VPd6Cd (space group P4/mmm); r2SCAN meta-GGA; bulk modulus 167 GPa
Cs3SbSe3 (space group P213); r²SCAN+rVV10; bulk modulus 13 GPa
SnBeCu2Te4 (space group No. 121); r2SCAN meta-GGA; bulk modulus 53 GPa
τ-boride Al3Co20B6; r2SCAN meta-GGA; bulk modulus 213 GPa
YAM (Al2Y4O9); r²SCAN+rVV10; bulk modulus 145 GPa
BaNb2O6 (space group Pbam); r2SCAN meta-GGA; bulk modulus 121 GPa
hexagonal NiSb; r2SCAN meta-GGA; bulk modulus 125 GPa
Zr3S (space group No. 63); r²SCAN+rVV10; bulk modulus 126 GPa